Calculations on KAl3Si3O10(OH)2 [Cc, monoclinic] with diffusion Monte Carlo on cohesion (with LDA's fixed nodes, against r2SCAN) yield a cohesive energy correction ΔE_coh from diffusion quantum Monte Carlo of 0.02 eV atom⁻¹. Calculations on Ba2OI2 [Ibam, orthorhombic] with diffusion Monte Carlo on cohesion (with LDA's fixed nodes, against r2SCAN) yield a cohesive energy correction ΔE_coh from diffusion quantum Monte Carlo of -0.01 eV atom⁻¹. With diffusion Monte Carlo on cohesion (with LDA's fixed nodes, against r2SCAN), we obtain for AlSiTe [R-3m] a cohesive energy correction ΔE_coh from diffusion quantum Monte Carlo of 0.08 eV atom⁻¹. With diffusion Monte Carlo on cohesion (with LDA's fixed nodes, against r2SCAN), we obtain for Rb3BP2 [C2/c, monoclinic] a cohesive energy correction ΔE_coh from diffusion quantum Monte Carlo of 0.00 eV atom⁻¹. Calculations on ZrSeS [P3m1, trigonal] with diffusion Monte Carlo on cohesion (with LDA's fixed nodes, against r2SCAN+rVV10) yield a cohesive energy correction ΔE_coh from diffusion quantum Monte Carlo of -0.09 eV atom⁻¹. With diffusion Monte Carlo on cohesion (with LDA's fixed nodes, against r2SCAN+rVV10), we obtain for Ba2HOI [P3m1, trigonal] a cohesive energy correction ΔE_coh from diffusion quantum Monte Carlo of -0.17 eV atom⁻¹. Calculations on BN [P63/mmc] with diffusion Monte Carlo on cohesion (with LDA's fixed nodes, against r2SCAN) yield a cohesive energy correction ΔE_coh from diffusion quantum Monte Carlo of -0.05 eV atom⁻¹. With diffusion Monte Carlo on cohesion (with LDA's fixed nodes, against r2SCAN), we obtain for Na3As-type trilithium phosphide a cohesive energy correction ΔE_coh from diffusion quantum Monte Carlo of 0.03 eV atom⁻¹.